Simulation summary

CoAg (No. 10) by PBEsol → net magnetic moment μ 0.8 μB per atom
Cu3Au-type MnPt3 by optB88-vdW → net magnetic moment μ 1.1 μB per atom [experimental value: saturation moment per atom 1.03 μB (Cu3Au type, 77 K)]